DFT results

According to ωB97M-V/SMD//B3LYP-D4, Si–Ge bond oxidation in Si(GeH₃)₂(OH)-GeH₃ (SiGe model cluster) by aqueous HO₂⁻ (3 additional explicit water molecules, 1 M etchant, stepwise oxidation) (remark: this method missed its lab check) has a Gibbs energy of the reactant complex relative to the separated reactants (25 °C) of -15.1 kJ/mol, a Gibbs energy of the first transition state relative to the separated reactants (Si-O forms, 25 °C) of 21.7 kJ/mol, a Gibbs energy of the intermediate relative to the separated reactants (adduct, 25 °C) of 0.3 kJ/mol, a Gibbs energy of the second transition state relative to the separated reactants (Ge-O forms, Si-Ge breaks, O-O breaks and H transfer, 25 °C) of 17.3 kJ/mol and a Gibbs energy of the product complex relative to the separated reactants (25 °C) of -449.7 kJ/mol.
At the PBE0-D3(BJ)/SMD//B3LYP-D4 level, the aqueous cleavage of the Si-O bond of SiF3-OSiH3 (a cluster model of SiO2) by water (3 further explicit waters, in pure water, associative path) (remark: this method missed its lab check) shows a Gibbs energy of the reactant complex relative to the separated reactants (25 °C) of 24.1 kJ/mol, a Gibbs energy of the first transition state relative to the separated reactants (Si-O forms, 25 °C) of 30.8 kJ/mol, a Gibbs energy of the first intermediate relative to the separated reactants (adduct, 25 °C) of 10.7 kJ/mol, a Gibbs energy of the second intermediate relative to the separated reactants (adduct, 25 °C) of 4.5 kJ/mol, a Gibbs energy of the third transition state relative to the separated reactants (Si-O breaks and H transfer, 25 °C) of 31.8 kJ/mol and a Gibbs energy of the product complex relative to the separated reactants (25 °C) of 13.1 kJ/mol.
According to r2SCAN-D4/SMD//B3LYP-D4, cleavage of the Si–O bond in Si(CH₃)(OH)₂-OSiH₃, a molecular model of low-k organosilicate glass, by aqueous HF (3 additional explicit water molecules, 1 M etchant, associative mechanism) (remark: this method missed its lab check) has a Gibbs energy of the reactant complex relative to the separated reactants (25 °C) of 8.6 kJ/mol, a Gibbs energy of the first transition state relative to the separated reactants (Si-F forms and H transfer, 25 °C) of 64.2 kJ/mol, a Gibbs energy of the first intermediate relative to the separated reactants (adduct, 25 °C) of 55.6 kJ/mol, a Gibbs energy of the second intermediate relative to the separated reactants (adduct, 25 °C) of 46.2 kJ/mol and a Gibbs energy of the product complex relative to the separated reactants (25 °C) of 4.6 kJ/mol.
At the ωB97M-V/C-PCM//B3LYP-D4 level, the aqueous oxidation of the Si-Si bond of SiH(OH)-SiH2 in the ring SiH(OH)(SiH2)4 (a cluster model of amorphous silicon) by peracetic acid (3 additional explicit water molecules, 1 M etchant, stepwise oxidation) (remark: this method missed its lab check) shows a Gibbs energy of the reactant complex relative to the separated reactants (25 °C) of 16.6 kJ/mol, a Gibbs energy of the first transition state relative to the separated reactants (Si-O forms, 25 °C) of 78.3 kJ/mol, a Gibbs energy of the intermediate relative to the separated reactants (adduct, 25 °C) of 67.2 kJ/mol, a Gibbs energy of the second transition state relative to the separated reactants (Si-O forms, Si-Si breaks and O-O breaks, 25 °C) of 83.0 kJ/mol and a Gibbs energy of the product complex relative to the separated reactants (25 °C) of -504.3 kJ/mol.
According to LC-ωPBE-D3(BJ)/SMD//B3LYP-D4, the aqueous cleavage of the Si-N bond of Si(SiH3)(NH2)2-NHSiH3 (a cluster model of silicon-rich nitride) by HF with H3O⁺ (3 additional explicit water molecules, 1 M preassociated etchant, associative pathway) (remark: this method missed its lab check) has a Gibbs energy of the reactant complex relative to the separated reactants (25 °C) of -27.6 kJ/mol, a Gibbs energy of the first intermediate relative to the separated reactants (adduct, 25 °C) of -96.6 kJ/mol, a Gibbs energy of the second transition state relative to the separated reactants (Si-O forms, 25 °C) of -67.8 kJ/mol, a Gibbs energy of the second intermediate relative to the separated reactants (adduct, 25 °C) of -79.8 kJ/mol, a Gibbs energy of the third intermediate relative to the separated reactants (adduct, 25 °C) of -66.2 kJ/mol and a Gibbs energy of the fourth transition state relative to the separated reactants (2 H transfers, 25 °C) of -65.9 kJ/mol.
According to ωB97M-V/SMD//B3LYP-D4, neutral aqueous hydrolysis of SiH₂(OH)–Ge(GeH₃)₃ (a cluster mimicking SiGe) at the Si–Ge bond (direct reaction in pure water with 3 more waters included explicitly, no intermediate adduct) (remark: this method missed its lab check) has a Gibbs energy of the reactant complex relative to the separated reactants (25 °C) of 17.6 kJ/mol, a Gibbs energy of the first transition state relative to the separated reactants (Si-O forms, Si-Ge breaks and H transfer, 25 °C) of 66.0 kJ/mol, a Gibbs energy of the intermediate relative to the separated reactants (with the bond broken and a new group on the center, 25 °C) of 46.1 kJ/mol, a Gibbs energy of the second transition state relative to the separated reactants (H transfer, 25 °C) of 50.1 kJ/mol and a Gibbs energy of the product complex relative to the separated reactants (25 °C) of -63.4 kJ/mol.
According to r2SCAN-D4/SMD//B3LYP-D4, the wet-etch step in which aqueous F⁻ breaks the Si-Cl bond of Si(SiH₃)₃-Cl (a model cluster for silicon previously etched with a halogen) (1 further explicit water, etchant at 1 mol/L, associative path) (remark: this method missed its lab check; with so few waters the separated reactants lie too high, so the etchant seems too reactive) has a Gibbs energy of the reactant complex relative to the separated reactants (25 °C) of 19.0 kJ/mol, a Gibbs energy of the intermediate relative to the separated reactants (adduct, 25 °C) of -61.0 kJ/mol and a Gibbs energy of the product complex relative to the separated reactants (25 °C) of -66.8 kJ/mol.
At the ωB97M-V/C-PCM//B3LYP-D4 level, the aqueous cleavage of the Si-N bond of Si(NHSiH3)2F-NHSiH3 (a cluster model of silicon nitride) by H3PO4 (3 further explicit waters, etchant at 1 mol/L, associative path) (remark: this method missed its lab check) shows a Gibbs energy of the reactant complex relative to the separated reactants (25 °C) of 33.3 kJ/mol, a Gibbs energy of the first transition state relative to the separated reactants (Si-O forms, 25 °C) of 42.8 kJ/mol, a Gibbs energy of the first intermediate relative to the separated reactants (adduct, 25 °C) of 37.7 kJ/mol, a Gibbs energy of the second transition state relative to the separated reactants (H transfer, 25 °C) of 47.1 kJ/mol, a Gibbs energy of the second intermediate relative to the separated reactants (adduct, 25 °C) of 9.9 kJ/mol and a Gibbs energy of the third intermediate relative to the separated reactants (adduct, 25 °C) of 6.8 kJ/mol.